Compound & System & Functional & Remark & Energy (enthalpy) relative to AbBcBbA BcCaCcB stacking [meV per unit cell] & d_int (distance between the layers' facing atomic planes) [Å] \\
\hline
parallel bilayer of MoSi2N4 in AbBcBbA AbBcBbA stacking & under a vertical pressure of 2 GPa, sites lettered from the bottom, anions in capitals & optB86b-vdW & not checked against measurements & 98.82 & 3.251 \\